First-principles data

MgCd<sub>2</sub>HgS<sub>4</sub> (space group I-42m), +1.6% [100] uniaxial strain, lateral dimensions fixed | r2SCAN meta-GGA | CBM effective mass 0.18 m₀
Li<sub>2</sub>MgSnSe<sub>4</sub> (space group I-4) | TASK (remark: doubtful) | CBM effective mass 0.81 m₀
SnPt<sub>2</sub>Se<sub>6</sub> (space group C2/m), uniaxial [010] strain of +0.5% | DFT-LDA | CBM effective mass 0.37 m₀
C<sub>5</sub>FeO<sub>5</sub> (space group C2/c), -1% (001) biaxial strain | r2SCAN+rVV10 | CBM effective mass 3.77 m₀
NaLiV<sub>2</sub>Se<sub>3</sub>S (space group C2/m), +3% (001) biaxial strain | r2SCAN meta-GGA | CBM effective mass 0.89 m₀
Ga<sub>5</sub>Al<sub>3</sub>Te<sub>3</sub>Se<sub>5</sub> (space group P3m1) | r2SCAN+D3(BJ) | CBM effective mass 0.51 m₀
Al6N5As (space group R3), -1% biaxial strain in the (0001) plane | r2SCAN meta-GGA | CBM effective mass 0.27 m₀
Hg<sub>2</sub>Zn<sub>5</sub>S<sub>5</sub>Se<sub>2</sub> (space group R3m), +1.6% (0001) biaxial strain | GGA-PBEsol | CBM effective mass 0.08 m₀
HfSiC2 (space group P63mc) | GGA-PBEsol | CBM effective mass 0.48 m₀
SrO<sub>3</sub> (space group P-42<sub>1</sub>m) | r2SCAN meta-GGA | CBM effective mass 1.12 m₀
SnS<sub>2</sub> (space group Fd-3m), P = 3 GPa | HSE06 hybrid DFT | CBM effective mass 0.38 m₀
MgAg<sub>2</sub>ZrSe<sub>4</sub> (space group I-4) | r2SCAN+D3(BJ) | CBM effective mass 0.87 m₀
Li<sub>4</sub>Pb<sub>2</sub>S<sub>5</sub>O (space group Cm), fixed Li<sub>4</sub>Ge<sub>2</sub>S<sub>5</sub>O cell | HSE06 hybrid DFT | CBM effective mass 0.38 m₀
Ne (space group Fm-3m) | HLE17 (remark: doubtful: the result may owe much to the strain of another method's geometry) | CBM effective mass 0.83 m₀; vs expt.: Ne (solid, Fm-3m): electron mass 0.5 m_e (from Wannier series of CH3I impurity, impurity exciton spectra)
AgC<sub>2</sub>N<sub>3</sub> (space group Cmcm), uniaxial [001] strain of +1% | GGA-PBEsol | CBM effective mass 0.39 m₀
beta-Al2TiO5 (space group Cmcm), +2% uniaxial strain along [001], other dimensions held | GGA-PBEsol | CBM effective mass 2.33 m₀
Na<sub>3</sub>PSe<sub>4</sub> (space group Pmn2<sub>1</sub>) | GGA-PBEsol | CBM effective mass 0.38 m₀
ZrGeO<sub>4</sub> (space group Cmmm) | mBJ | CBM effective mass 0.51 m₀
Mg<sub>2</sub>GeSiO<sub>6</sub> (space group Cc) | r2SCAN meta-GGA | CBM effective mass 0.45 m₀
C<sub>8</sub>H<sub>12</sub>S<sub>4</sub> (space group P-1), P = 4.5 GPa | r2SCAN+D3(BJ) (remark: doubtful: the cell isn't fully relaxed) | CBM effective mass 1.42 m₀
Li<sub>4</sub>Ba<sub>2</sub>SrCaP<sub>4</sub> (space group C2/m), uniaxial [100] strain of +0.75% | r2SCAN meta-GGA (remark: doubtful) | CBM effective mass 0.52 m₀
GeSi13 (space group Cm), at 0.5 GPa | DFT-LDA (remark: doubtful) | CBM effective mass 0.25 m₀
Ga<sub>4</sub>P<sub>3</sub>As (space group R3m) | r2SCAN+D3(BJ) (remark: doubtful) | CBM effective mass 0.31 m₀
YTaO<sub>4</sub> (space group Cmc2<sub>1</sub>), fixed BiTaO<sub>4</sub> cell | GGA-PBEsol (remark: doubtful) | CBM effective mass 1.66 m₀
Li<sub>2</sub>CdSnS<sub>4</sub> (space group I-42m) | PBEsol+D3(BJ) | CBM effective mass 0.24 m₀
Ba<sub>2</sub>YInAg<sub>2</sub>S<sub>2</sub>Se<sub>4</sub> (space group C2/m), uniaxial [100] strain of -0.75% | GGA-PBEsol | CBM effective mass 0.18 m₀
Ga<sub>2</sub>SnGeO<sub>7</sub> (space group Cm), fixed In<sub>2</sub>SnGeO<sub>7</sub> cell | mBJ | CBM effective mass 0.33 m₀
wurtzite GaP, strained +1.5% in shear between [1-100] and [0001] | DFT-LDA (remark: doubtful) | CBM effective mass 0.17 m₀; vs expt.: GaP (F-43m): electron mass 0.25 m_e (n-type, cyclotron mass, B along [100], pulsed-field cyclotron resonance)
Ca<sub>4</sub>ZnTe<sub>5</sub> (space group R-3m) | vdW-DF-cx | CBM effective mass 0.46 m₀
Ga<sub>2</sub>TeS (space group R3m), uniaxial [1-100] strain of -2% | rev-vdW-DF2 | CBM effective mass 0.16 m₀
Sr<sub>2</sub>IrH<sub>5</sub> (space group I4mm) | GGA-PBEsol | CBM effective mass 0.59 m₀
C<sub>6</sub>Cl<sub>4</sub>S<sub>4</sub> (space group P2<sub>1</sub>/c) | mBEEF | CBM effective mass 1.56 m₀